First-principles data

According to r²SCAN, an O atom (bonded to 3 In and 1 Zn; 3.69 Å from the defect) at interstitial H (charge -1; as a hydroxyl; nearest metals Ga at 2.4 Å, Zn at 2.6 Å, In at 2.8 Å, Ga at 3.1 Å and Zn at 3.3 Å) in a-InGaZnO₄ (remark: not checked against measurements; a learned potential made the glass; metals trap two of the electrons, and in HSE06 such forms are almost never as stable as charge +1; includes a lasting rearrangement of the glass; without the cell's charged background, about 0.2 eV higher per unit of positive charge; with the core hole its sign may differ) has an O 1s binding energy shift in the initial-state approximation, relative to the O mean in the pristine film of 0.39 eV and an initial-state O 1s core-level binding energy shift relative to the same atom in the defect-free structure of -0.02 eV.